Relaxed structures from a DFT study of an adatom of Si on free-standing monolayer InSe

They can include metastable forms and reference structures, such as a clean host or a free molecule. Learned potentials proposed many of the starting structures, and made any amorphous part.

A slab (In72Se72Si, charge +2), relaxed in r2SCAN+rVV10:
145
Lattice="24.0428 0 0 -12.0214 20.8217 0 0 0 21" pbc="T T F"
Se 0.003 2.446 7.156
Se -9.901 19.601 7.159
Se 9.908 19.6 7.164
Se 4.043 2.334 7.313
Se 20.003 2.333 7.314
Se 12.022 16.155 7.311
Se 8.035 2.315 7.387
Se 12.025 2.31 7.405
Se 16.014 2.315 7.39
Se -2.013 5.821 7.369
Se 2.016 5.82 7.368
Se 6.023 5.8 7.387
Se 10.024 5.787 7.404
Se 14.024 5.786 7.405
Se 18.025 5.799 7.389
Se -4.006 9.265 7.405
Se 0.002 9.273 7.392
Se 4.01 9.265 7.404
Se 8.014 9.257 7.405
Se 12.024 9.25 7.404
Se 16.035 9.256 7.406
Se -5.999 12.718 7.405
Se -1.998 12.726 7.409
Se 2.003 12.727 7.409
Se 6.005 12.719 7.404
Se 10.012 12.71 7.389
Se 14.036 12.709 7.389
Se -7.985 16.167 7.367
Se -3.988 16.185 7.392
Se 0.003 16.192 7.409
Se 3.994 16.186 7.392
Se 7.991 16.169 7.368
Se -5.971 19.657 7.366
Se -1.991 19.661 7.404
Se 1.997 19.661 7.405
Se 5.977 19.657 7.368
In 0.005 0.003 8.021
In 4.028 0.01 8.537
In 20.02 0.01 8.539
In 2.022 3.481 8.538
In 22.026 3.48 8.534
In 10.021 17.331 8.539
In 14.026 17.331 8.532
In 6.044 3.489 8.64
In 18.004 3.489 8.644
In 0.003 6.967 8.646
In 12.024 13.847 8.642
In -5.986 17.34 8.645
In 5.991 17.34 8.646
In 8.042 0.008 8.668
In 12.024 0.003 8.689
In 16.007 0.008 8.67
In 10.033 3.479 8.68
In 14.016 3.478 8.681
In 8.03 6.948 8.68
In 12.024 6.941 8.687
In 16.019 6.947 8.682
In 4.029 6.959 8.668
In 20.018 6.959 8.671
In -6.01 10.41 8.69
In -2.001 10.418 8.685
In 2.006 10.419 8.685
In 6.015 10.411 8.689
In 10.021 10.397 8.681
In 14.027 10.397 8.681
In -3.998 13.878 8.685
In 0.003 13.882 8.691
In 4.003 13.878 8.685
In 8.01 13.857 8.669
In 16.038 13.856 8.669
In -1.995 17.348 8.684
In 2 17.348 8.685
In 0.005 0.008 10.781
In 4.105 0.094 11.335
In 19.942 0.093 11.336
In 2.132 3.504 11.335
In 21.913 3.505 11.332
In 10.054 17.221 11.335
In 13.991 17.219 11.33
In 6.074 3.506 11.431
In 17.975 3.505 11.435
In 0.002 6.948 11.427
In 12.024 13.813 11.433
In -6.003 17.349 11.426
In 6.006 17.348 11.427
In 8.032 0.009 11.456
In 12.024 0.001 11.477
In 16.015 0.008 11.458
In 10.035 3.477 11.468
In 14.012 3.477 11.469
In 12.023 6.941 11.474
In 4.025 6.95 11.456
In 8.03 6.95 11.468
In 16.017 6.95 11.47
In 20.023 6.95 11.459
In -6.009 10.411 11.478
In -1.999 10.413 11.472
In 2.004 10.413 11.471
In 6.014 10.411 11.477
In 10.018 10.395 11.468
In 14.029 10.395 11.469
In -4.002 13.882 11.471
In 0.002 13.881 11.477
In 4.007 13.882 11.471
In 8.016 13.865 11.457
In 16.032 13.863 11.457
In -2.001 17.349 11.471
In 2.005 17.348 11.471
Se 0.003 2.133 12.468
Se -10.173 19.756 12.457
Se 10.181 19.756 12.456
Se 4.029 2.325 12.696
Se 8.017 2.315 12.738
Se 16.03 2.315 12.74
Se 20.021 2.324 12.698
Se -1.985 5.729 12.693
Se 1.991 5.73 12.693
Se 6.015 5.784 12.739
Se 18.033 5.784 12.741
Se 0.003 9.228 12.741
Se 4.004 9.244 12.749
Se 6.019 12.735 12.749
Se 10.021 12.724 12.738
Se 14.027 12.724 12.739
Se -8.052 16.236 12.692
Se -4.028 16.208 12.74
Se 4.031 16.207 12.74
Se 8.055 16.235 12.695
Se 12.024 16.173 12.699
Se -6.062 19.679 12.694
Se -2.014 19.665 12.749
Se 2.018 19.665 12.75
Se 6.066 19.678 12.696
Se 12.023 2.312 12.755
Se 10.019 5.783 12.751
Se 14.027 5.784 12.752
Se -3.998 9.244 12.751
Se 8.015 9.255 12.755
Se 12.023 9.255 12.752
Se 16.032 9.255 12.756
Se -6.014 12.735 12.75
Se -2.004 12.723 12.753
Se 2.009 12.723 12.752
Se 0.002 16.198 12.753
Si -12.016 20.818 13.844

A slab (In72Se72Si, charge +2), relaxed in r2SCAN+rVV10:
145
Lattice="24.0428 0 0 -12.0214 20.8217 0 0 0 21" pbc="T T F"
Se 12.02 16.171 7.212
Se -10 19.674 7.208
Se 9.999 19.675 7.21
Se 4.015 2.333 7.345
Se 20.027 2.333 7.348
Se 0 2.381 7.261
Se 2.006 5.806 7.349
Se 14.039 12.707 7.35
Se -7.954 16.159 7.263
Se 7.955 16.16 7.266
Se -5.989 19.66 7.347
Se 5.988 19.66 7.35
Se 8.021 2.317 7.361
Se 12.022 2.312 7.371
Se 16.023 2.315 7.365
Se -2.007 5.805 7.35
Se 6.012 5.788 7.365
Se 10.018 5.784 7.371
Se 14.025 5.783 7.372
Se 18.03 5.787 7.368
Se 12.021 9.248 7.366
Se -4.005 9.255 7.367
Se 0 9.261 7.366
Se 4.004 9.257 7.367
Se 8.011 9.251 7.369
Se 16.031 9.25 7.369
Se -5.994 12.71 7.353
Se -1.998 12.72 7.367
Se 1.997 12.721 7.367
Se 5.993 12.711 7.354
Se 10.003 12.707 7.351
Se -3.986 16.185 7.352
Se 0.001 16.191 7.369
Se 3.987 16.186 7.354
Se -1.999 19.663 7.367
Se 2 19.663 7.369
In 0 0.034 8.397
In -9.987 17.333 8.397
In 9.988 17.334 8.4
In 12.021 13.887 8.526
In -8.02 20.817 8.522
In 8.02 20.817 8.524
In 8.036 0.011 8.637
In 12.021 0.003 8.649
In 16.007 0.011 8.641
In -2.001 3.497 8.598
In 2.002 3.498 8.598
In 6.031 3.483 8.636
In 10.025 3.474 8.647
In 14.019 3.473 8.649
In 18.011 3.483 8.64
In -4.011 6.949 8.644
In 4.011 6.95 8.642
In 8.017 6.938 8.648
In 12.021 6.932 8.649
In 16.025 6.938 8.65
In -0.001 6.955 8.636
In -6.005 10.402 8.645
In -2.002 10.411 8.649
In 2.001 10.412 8.649
In 6.004 10.403 8.645
In 10.016 10.385 8.642
In 14.026 10.386 8.641
In -7.989 13.869 8.601
In -3.994 13.873 8.639
In 3.993 13.873 8.64
In 7.989 13.869 8.603
In -5.987 17.335 8.6
In -1.994 17.35 8.644
In 1.994 17.35 8.646
In 5.988 17.334 8.603
In 0 13.878 8.65
In -0.001 0.135 11.168
In -9.901 17.282 11.167
In 9.9 17.284 11.169
In 4.159 0.087 11.319
In 19.883 0.087 11.322
In 12.02 13.704 11.324
In 8.047 0.014 11.426
In 12.021 0.002 11.437
In 15.996 0.013 11.43
In -2.007 3.495 11.385
In 2.008 3.496 11.384
In 6.038 3.49 11.425
In 10.025 3.474 11.436
In 14.018 3.474 11.437
In 18.005 3.49 11.429
In -4.009 6.946 11.43
In -0.001 6.949 11.422
In 4.008 6.947 11.428
In 8.016 6.938 11.437
In 12.021 6.931 11.438
In 16.025 6.938 11.438
In -6.006 10.404 11.431
In -2.003 10.411 11.436
In 2.001 10.411 11.435
In 6.005 10.405 11.431
In 10.013 10.375 11.43
In 14.029 10.375 11.43
In -7.994 13.863 11.388
In -4 13.875 11.425
In -0.001 13.878 11.437
In 3.998 13.875 11.426
In 7.994 13.863 11.39
In -5.986 17.342 11.387
In -1.997 17.349 11.43
In 1.997 17.348 11.432
In 5.985 17.341 11.389
Se 12.021 16.314 12.543
Se -10.12 19.604 12.54
Se 10.121 19.605 12.543
Se 0.001 2.28 12.643
Se -8.043 16.211 12.644
Se 8.043 16.211 12.645
Se 3.993 2.302 12.677
Se 8.013 2.313 12.714
Se 12.021 2.312 12.717
Se 16.029 2.313 12.717
Se 20.051 2.302 12.679
Se -2 5.769 12.696
Se 2 5.77 12.695
Se 6.004 5.783 12.714
Se 10.016 5.784 12.717
Se 14.026 5.783 12.718
Se 18.037 5.783 12.716
Se -0.001 9.248 12.712
Se -4.007 9.252 12.714
Se 4.006 9.253 12.713
Se 8.01 9.256 12.717
Se 12.021 9.254 12.718
Se 16.031 9.257 12.718
Se -6.021 12.732 12.699
Se -2.008 12.725 12.714
Se 2.006 12.725 12.715
Se 6.019 12.733 12.7
Se 10.019 12.741 12.683
Se 14.023 12.742 12.681
Se -4.02 16.198 12.698
Se -0.001 16.194 12.715
Se 4.02 16.197 12.701
Se -6.026 19.658 12.678
Se -2.006 19.66 12.716
Se 2.005 19.66 12.717
Se 6.027 19.657 12.681
Si 12.022 18.508 13.792

A slab (In72Se72Si), relaxed in r2SCAN+rVV10:
145
Lattice="24.0428 0 0 -12.0214 20.8217 0 0 0 21" pbc="T T F"
Se 9.94 12.664 7.032
Se 0.002 2.384 7.11
Se 14.119 12.649 7.051
Se 3.998 2.296 7.239
Se 12.003 2.29 7.24
Se 16.023 2.292 7.235
Se 20.05 2.29 7.225
Se -1.992 5.789 7.212
Se 2.015 5.799 7.219
Se 6.008 5.766 7.233
Se 10.003 5.753 7.212
Se 14.022 5.753 7.196
Se 18.053 5.752 7.194
Se -3.978 9.242 7.201
Se 8.004 9.226 7.205
Se 12.017 9.224 7.168
Se 16.074 9.197 7.16
Se 0.016 9.269 7.216
Se 4.012 9.26 7.214
Se -5.983 12.704 7.203
Se -1.99 12.732 7.228
Se 2.015 12.741 7.238
Se 6.003 12.732 7.216
Se 12.026 16.09 7.19
Se -8.053 16.165 7.247
Se 7.992 2.286 7.261
Se -4.031 16.195 7.26
Se -0.009 16.202 7.257
Se 4.017 16.206 7.258
Se 8.059 16.218 7.325
Se -9.998 19.59 7.252
Se -6.041 19.648 7.274
Se 10 19.551 7.299
Se -2.03 19.655 7.265
Se 1.99 19.659 7.26
Se 5.998 19.656 7.253
In 0.007 0.046 8.299
In 10.021 10.43 8.427
In 14.056 10.386 8.393
In 12.024 13.655 8.363
In -1.986 3.474 8.472
In 1.995 3.48 8.474
In 5.995 3.463 8.521
In 10.003 3.457 8.513
In 14.01 3.458 8.497
In 18.032 3.457 8.487
In -4.006 6.936 8.478
In 8.017 6.931 8.498
In 12.016 6.926 8.461
In 16.036 6.908 8.458
In 0.008 6.958 8.485
In 4.019 6.954 8.497
In -1.994 10.415 8.492
In 2.018 10.421 8.5
In 6.023 10.413 8.483
In 18.043 10.388 8.461
In 8.058 13.831 8.462
In 16.016 13.824 8.469
In -4.009 13.866 8.506
In 0.006 13.881 8.518
In 4.022 13.883 8.519
In -6.068 17.315 8.526
In -2.027 17.339 8.537
In 2 17.345 8.533
In 6.018 17.349 8.544
In -8.045 20.809 8.531
In -4.037 20.798 8.546
In -0.023 20.809 8.532
In 3.993 20.814 8.529
In 8.017 20.799 8.489
In 10.155 17.213 8.6
In 13.967 17.265 8.612
In -0.009 0.196 11.042
In 12.233 13.969 11.126
In 12.01 6.936 11.245
In 16.027 6.922 11.241
In 14.056 10.362 11.178
In 18.049 10.373 11.247
In 10.083 10.52 11.219
In 15.998 0.006 11.317
In 4.003 0.072 11.327
In 19.896 0.142 11.27
In -1.994 3.502 11.265
In 2.004 3.517 11.268
In 6.01 3.498 11.308
In 9.998 3.466 11.298
In 14 3.469 11.282
In 18.002 3.507 11.272
In -4.005 6.942 11.262
In 0.012 6.974 11.269
In 4.03 6.974 11.281
In 8.042 6.981 11.282
In -1.991 10.422 11.278
In 2.03 10.431 11.285
In 6.047 10.435 11.268
In 16.062 13.777 11.27
In -4.005 13.872 11.289
In 0.015 13.884 11.302
In 4.048 13.896 11.304
In 8.093 13.887 11.25
In 13.601 16.506 11.306
In -6.144 17.317 11.307
In -2.052 17.337 11.321
In 1.992 17.347 11.319
In 6.016 17.375 11.321
In -4.057 20.798 11.333
In -0.035 20.812 11.317
In 10.116 17.313 11.43
Se -10.168 19.497 12.18
Se 10.041 19.824 12.427
Se -1.989 5.802 12.54
Se 2.014 5.818 12.547
Se 14.017 5.789 12.532
Se 18.031 5.799 12.549
Se -3.987 9.242 12.543
Se 16.042 9.217 12.51
Se 8.082 9.318 12.515
Se 12.035 9.261 12.478
Se 14.062 12.604 12.508
Se 6.079 12.748 12.545
Se 10.182 12.857 12.472
Se 0.009 2.341 12.556
Se 7.992 2.309 12.583
Se 12.005 2.313 12.575
Se 16.018 2.332 12.563
Se 3.981 2.369 12.599
Se 20.024 2.399 12.574
Se 6.03 5.821 12.563
Se 10.022 5.787 12.556
Se 0.02 9.275 12.555
Se 4.042 9.283 12.557
Se -5.971 12.661 12.557
Se -1.991 12.726 12.567
Se 2.035 12.739 12.57
Se -8.113 16.086 12.559
Se -4.081 16.188 12.563
Se -0.022 16.195 12.585
Se 4.015 16.209 12.591
Se 8.023 16.195 12.573
Se -6.088 19.642 12.601
Se -2.039 19.655 12.598
Se 1.982 19.666 12.592
Se 6.006 19.696 12.608
Se 11.889 17.005 13.426
Si 12.124 19.303 13.968

A slab (In72Se72Si), relaxed in r2SCAN+rVV10:
145
Lattice="24.0428 0 0 -12.0214 20.8217 0 0 0 21" pbc="T T F"
Se 4.036 2.331 7.25
Se 8.043 2.323 7.267
Se 12.051 2.319 7.299
Se 16.055 2.322 7.332
Se 0.012 2.352 7.275
Se -2.008 5.772 7.327
Se 2.013 5.816 7.27
Se 6.033 5.805 7.267
Se 10.043 5.799 7.288
Se 14.044 5.79 7.323
Se -4.014 9.244 7.326
Se -0.007 9.254 7.307
Se 4.012 9.275 7.277
Se 8.034 9.277 7.3
Se 12.036 9.268 7.323
Se 16.029 9.255 7.341
Se -6.023 12.723 7.326
Se -2.012 12.72 7.311
Se 2.003 12.729 7.312
Se 6.011 12.744 7.303
Se 10.038 12.743 7.333
Se -8.026 16.197 7.328
Se -4.011 16.188 7.307
Se 0.004 16.192 7.312
Se 4.019 16.202 7.34
Se -9.978 19.656 7.274
Se -5.977 19.657 7.269
Se -1.983 19.659 7.277
Se 2.02 19.656 7.303
Se 18.044 5.756 7.359
Se 14.007 12.749 7.359
Se 10.062 19.691 7.416
Se 20.05 2.252 7.451
Se 8.044 16.235 7.464
Se 11.975 16.239 7.452
Se 6.06 19.671 7.464
In 4.046 0.016 8.527
In 8.038 0.008 8.544
In 2.036 3.495 8.527
In 6.037 3.485 8.535
In 4.026 6.957 8.544
In 12.03 -0.001 8.563
In 16.007 0.017 8.61
In 0.113 0.065 8.597
In -1.965 3.472 8.626
In 10.037 3.481 8.557
In 14.041 3.476 8.596
In -3.999 6.937 8.615
In 0.008 6.938 8.579
In 12.035 6.949 8.587
In 16.04 6.938 8.615
In 8.033 6.952 8.557
In -6.008 10.413 8.607
In -2.007 10.408 8.59
In 2.005 10.407 8.572
In 6.014 10.419 8.563
In 10.03 10.422 8.596
In 14.029 10.422 8.615
In -8.013 13.891 8.615
In -4.012 13.88 8.59
In -0.008 13.877 8.585
In 4.005 13.879 8.598
In 8.017 13.854 8.61
In -9.997 17.384 8.626
In -6.009 17.36 8.579
In -2.006 17.355 8.572
In 2 17.351 8.598
In 18.037 3.456 8.661
In 12.012 13.893 8.661
In 5.984 17.336 8.692
In 10.018 17.436 8.757
In 8.087 20.78 8.756
In 4.083 0.037 11.308
In 8.036 0.011 11.327
In 11.992 0.001 11.347
In 2.072 3.516 11.309
In 6.046 3.491 11.32
In 10.034 3.484 11.341
In 8.033 6.948 11.341
In 4.027 6.953 11.328
In 5.996 10.385 11.347
In 15.911 0.017 11.381
In 18.042 3.441 11.447
In -1.96 3.464 11.407
In 14.033 3.48 11.382
In -4 6.935 11.398
In 0.01 6.929 11.367
In 12.033 6.948 11.372
In 16.04 6.936 11.401
In -6.009 10.412 11.392
In -2.011 10.403 11.375
In 1.995 10.393 11.357
In 10.03 10.413 11.382
In 14.026 10.424 11.401
In 7.97 13.772 11.381
In -8.015 13.891 11.398
In -4.017 13.879 11.375
In -0.021 13.869 11.369
In 3.979 13.852 11.385
In 12.001 13.906 11.447
In 1.965 17.342 11.385
In -10.001 17.394 11.407
In -6.015 17.366 11.367
In -2.023 17.354 11.357
In 12.011 20.813 11.365
In 5.927 17.303 11.469
In 9.889 17.345 11.565
In 7.943 20.716 11.564
Se 4.053 2.34 12.599
Se 8.033 2.323 12.606
Se 12.019 2.313 12.628
Se 0.105 2.418 12.64
Se 2.043 5.81 12.62
Se 6.028 5.795 12.606
Se 10.025 5.788 12.63
Se -0.004 9.243 12.639
Se 4.002 9.242 12.631
Se 8.012 9.252 12.628
Se 1.971 12.697 12.645
Se -4.018 16.196 12.639
Se -0.04 16.181 12.645
Se -9.871 19.704 12.64
Se -5.966 19.686 12.62
Se -2.016 19.667 12.631
Se 16.007 2.311 12.693
Se 20.081 2.282 12.707
Se -1.992 5.787 12.665
Se 14.024 5.788 12.663
Se 18.044 5.775 12.684
Se -4.008 9.252 12.665
Se 12.025 9.252 12.663
Se 16.031 9.256 12.668
Se -6.013 12.725 12.665
Se -2.019 12.716 12.651
Se 5.96 12.661 12.666
Se 10.004 12.708 12.693
Se 14.023 12.74 12.684
Se 7.893 16.028 12.704
Se 3.917 16.143 12.702
Se -8.005 16.204 12.665
Se 12.016 16.252 12.706
Se 5.806 19.644 12.703
Se 1.924 19.653 12.666
Se 9.162 19.172 13.408
Si 11.162 20.322 13.75

A slab (In72Se72Si), relaxed in r2SCAN+rVV10:
145
Lattice="24.0428 0 0 -12.0214 20.8217 0 0 0 21" pbc="T T F"
Se 7.92 16.117 7.045
Se 12.096 16.135 7.03
Se -2.006 5.857 7.112
Se 20.014 2.242 7.235
Se 1.99 5.762 7.23
Se 6.015 5.764 7.242
Se 10.035 5.76 7.246
Se 18.04 5.772 7.241
Se 3.985 9.223 7.201
Se 8.016 9.222 7.202
Se 12.036 9.223 7.217
Se 16.031 9.238 7.24
Se -4.019 9.271 7.225
Se -0.012 9.259 7.221
Se -6.014 12.729 7.219
Se -2.02 12.739 7.224
Se 1.972 12.711 7.207
Se 5.964 12.666 7.162
Se 10.022 12.692 7.167
Se 14.035 12.695 7.208
Se -8.006 16.2 7.213
Se -4.018 16.21 7.243
Se -0.016 16.201 7.233
Se 3.976 16.173 7.201
Se 6.047 19.634 7.238
Se 10.01 19.569 7.176
Se 0.018 2.201 7.304
Se 4.017 2.308 7.255
Se 8.027 2.309 7.265
Se 12.046 2.304 7.268
Se 16.054 2.297 7.27
Se 14.046 5.758 7.265
Se -10.064 19.688 7.32
Se -6.021 19.677 7.259
Se -1.995 19.672 7.26
Se 2.025 19.665 7.26
In -2.018 3.516 8.296
In 10.01 17.139 8.348
In 7.983 13.856 8.391
In 12.016 13.9 8.426
In 3.997 -0.002 8.54
In 1.999 3.45 8.494
In 14.055 3.448 8.548
In 6.023 3.463 8.533
In 10.041 3.457 8.537
In 18.063 3.457 8.521
In -0.018 6.943 8.478
In 4.005 6.929 8.494
In 8.029 6.929 8.504
In 12.036 6.928 8.519
In 16.043 6.934 8.527
In -3.998 6.952 8.479
In -2.013 10.428 8.494
In 2.002 10.407 8.486
In 6.002 10.379 8.463
In 10.023 10.396 8.465
In 14.021 10.402 8.503
In 18.02 10.425 8.504
In -4.022 13.891 8.506
In -0.01 13.885 8.499
In 3.996 13.858 8.464
In 16.017 13.883 8.484
In 2.005 17.336 8.507
In 6.021 17.295 8.461
In 13.982 17.301 8.456
In -6.028 17.353 8.52
In -2.01 17.352 8.522
In -4.004 20.815 8.536
In 0.022 20.809 8.54
In 4.065 20.785 8.522
In 8.066 20.742 8.605
In 11.88 20.68 8.596
In -2 3.659 11.039
In 9.809 17.44 11.113
In 6.013 10.395 11.247
In 10.029 10.407 11.248
In 7.985 13.835 11.176
In 11.956 13.991 11.218
In 13.949 17.355 11.243
In 4.001 0.024 11.317
In 14.076 3.447 11.335
In 6.04 3.476 11.321
In 10.054 3.461 11.322
In 18.04 3.536 11.317
In 2.14 3.614 11.275
In 8.039 6.94 11.289
In 12.041 6.936 11.304
In -4.006 6.985 11.272
In -0.012 6.969 11.271
In 4.036 6.979 11.278
In 16.03 6.966 11.313
In -2.016 10.444 11.277
In 2 10.412 11.27
In 18.01 10.444 11.288
In 13.997 10.45 11.287
In 3.99 13.844 11.25
In -4.034 13.902 11.291
In -0.012 13.893 11.285
In 15.994 13.904 11.269
In 2.002 17.343 11.29
In 5.979 17.253 11.263
In -6.053 17.367 11.304
In -2.019 17.356 11.306
In 8.448 19.981 11.298
In -3.994 20.818 11.321
In 0.049 20.808 11.324
In 4.144 20.787 11.304
In 11.918 20.774 11.428
Se 20.189 2.133 12.176
Se -0.026 2.467 12.419
Se -0.015 9.27 12.546
Se 8.022 9.261 12.537
Se 1.984 12.713 12.549
Se 6 12.692 12.511
Se 10.004 12.734 12.478
Se 13.956 12.79 12.516
Se 7.983 16.081 12.499
Se -8.084 16.218 12.545
Se 11.857 16.332 12.465
Se 4.01 2.342 12.61
Se 8.035 2.315 12.596
Se 12.059 2.303 12.602
Se 16.108 2.29 12.598
Se -2.013 5.803 12.557
Se 6.02 5.802 12.569
Se 10.033 5.783 12.581
Se 14.047 5.779 12.588
Se 18.059 5.83 12.597
Se 2.015 5.87 12.581
Se -4.018 9.286 12.554
Se 4.01 9.272 12.555
Se 12.016 9.258 12.561
Se 16.009 9.291 12.568
Se -2.023 12.746 12.562
Se -6.046 12.753 12.563
Se 3.973 16.136 12.554
Se -4.04 16.211 12.573
Se -0.012 16.199 12.571
Se 6.118 19.56 12.551
Se -10.025 19.662 12.567
Se -6.02 19.68 12.59
Se -1.982 19.667 12.588
Se 2.081 19.66 12.563
Se 10.156 20.465 13.434
Si 21.941 1.939 13.97

A slab (In72Se72Si, net moment 2 μB), relaxed in r2SCAN+rVV10:
145
Lattice="24.0428 0 0 -12.0214 20.8217 0 0 0 21" pbc="T T F"
Se 19.992 2.283 6.89
Se -1.998 5.858 6.899
Se 8.009 2.318 6.993
Se 12.015 2.318 6.98
Se 16.012 2.315 6.967
Se -0.035 2.39 6.95
Se 3.989 2.355 6.998
Se 6.007 5.807 6.992
Se 10.015 5.794 6.992
Se 14.022 5.792 6.98
Se 18.033 5.792 6.969
Se 4.001 9.25 7.011
Se -4.018 9.281 6.988
Se 0.003 9.266 7
Se 8.013 9.266 7.003
Se 12.019 9.265 6.998
Se 16.024 9.268 6.991
Se -6.025 12.746 7.006
Se -2.011 12.736 6.998
Se 2 12.726 7.001
Se 6.006 12.723 7.006
Se 10.02 12.735 7.012
Se 14.02 12.738 7.021
Se -8.033 16.217 7.037
Se -4.02 16.203 7.011
Se -0.008 16.195 6.995
Se 3.999 16.189 6.993
Se 8.01 16.192 7.003
Se 12.023 16.203 7.021
Se -6.001 19.665 6.981
Se -2.008 19.668 6.994
Se 1.992 19.662 6.981
Se 5.992 19.652 6.974
Se 9.993 19.653 6.965
Se 1.998 5.766 7.054
Se -10.027 19.696 7.058
In 4.044 0.045 8.243
In 16.019 0.005 8.247
In 20.01 0.018 8.233
In 23.975 0.093 8.179
In 18.041 3.462 8.222
In 21.933 3.545 8.219
In -3.993 6.946 8.235
In 8.016 0.007 8.27
In 12.021 0.008 8.26
In 1.958 3.447 8.324
In 6.013 3.496 8.264
In 10.019 3.477 8.26
In 14.023 3.476 8.253
In -0.029 6.947 8.272
In 4.006 6.941 8.296
In 8.014 6.949 8.272
In 12.024 6.945 8.264
In 16.034 6.942 8.251
In -6.017 10.422 8.272
In -2.007 10.417 8.268
In 1.999 10.415 8.283
In 6.004 10.409 8.284
In 10.017 10.415 8.28
In 14.024 10.411 8.278
In -8.019 13.89 8.297
In -4.011 13.885 8.28
In -0.004 13.883 8.274
In 4 13.882 8.277
In 8.006 13.88 8.282
In 12.016 13.886 8.296
In -6.013 17.369 8.287
In -2.005 17.357 8.273
In 1.998 17.354 8.265
In 5.997 17.353 8.266
In 10.007 17.358 8.274
In 14.006 17.375 8.3
In 12.032 0.008 11.045
In 16.027 0.008 11.032
In 20.019 0.019 11.024
In 23.903 0.043 10.952
In 4.136 0.086 11.017
In -1.85 3.423 11.041
In 6.034 3.497 11.047
In 10.037 3.476 11.044
In 14.043 3.473 11.038
In 18.078 3.461 11.009
In -3.981 6.915 11.023
In 12.03 6.941 11.05
In 16.04 6.936 11.036
In 8.036 0.006 11.058
In 1.961 3.406 11.129
In -0.023 6.925 11.059
In 4.002 6.925 11.079
In 8.018 6.946 11.058
In -6.004 10.403 11.056
In -2.004 10.406 11.054
In 1.998 10.406 11.066
In 6.001 10.402 11.069
In 10.016 10.405 11.064
In 14.028 10.403 11.063
In -8.005 13.864 11.083
In -4.006 13.878 11.065
In -0.002 13.88 11.059
In 3.999 13.88 11.062
In 8.001 13.873 11.067
In 12.008 13.862 11.083
In 14.004 17.219 11.091
In 9.996 17.343 11.058
In -6.008 17.363 11.072
In -2 17.354 11.058
In 2.001 17.355 11.051
In 5.999 17.355 11.05
Se -10.012 19.726 12.158
Se 8.034 2.323 12.32
Se 12.039 2.32 12.32
Se 16.054 2.321 12.297
Se 20.08 2.323 12.285
Se -2.009 5.761 12.33
Se 1.985 5.762 12.335
Se 6.024 5.792 12.347
Se 10.026 5.786 12.325
Se 14.036 5.785 12.317
Se 18.046 5.772 12.29
Se -4.005 9.237 12.314
Se -0.005 9.247 12.332
Se 3.999 9.246 12.347
Se 16.034 9.244 12.328
Se 8.013 9.255 12.341
Se 12.022 9.251 12.336
Se -6.002 12.715 12.348
Se -2.003 12.721 12.335
Se 1.998 12.724 12.339
Se 5.999 12.72 12.342
Se 10.004 12.716 12.35
Se 14.024 12.718 12.349
Se -4.006 16.198 12.337
Se 0.001 16.196 12.332
Se 4.001 16.198 12.331
Se 7.998 16.192 12.334
Se -1.988 19.669 12.331
Se 2.01 19.671 12.32
Se 6.008 19.674 12.31
Se 9.994 19.658 12.321
Se 4.065 2.333 12.363
Se -7.999 16.186 12.373
Se 11.981 16.178 12.382
Se -5.989 19.673 12.357
Se 0.221 2.034 12.651
Si 1.445 0.346 14.11
